Calculated properties

formula, system, theory, remark, "calculated host band gap change from the same number of free holes alone (jellium countercharge, no dopant atoms) [eV]", optical effective mass of the undoped host with the same number of holes in a jellium background [mₑ], unscreened plasma energy of the pristine host with as many holes and a uniform compensating background charge [eV]
SiGe (space group F-43m) doped with 7.3×10²⁰ cm⁻³ Zn occupying 3.12% of the Ge sublattice, "ordered-alloy model without spin-orbit coupling, periodic arrangement of neutral dopant atoms, undoped bulk r2SCAN cell dimensions", DFT-r2SCAN, the same calculation in HSE06 missed its lab check, 0.032, 0.349, 2.41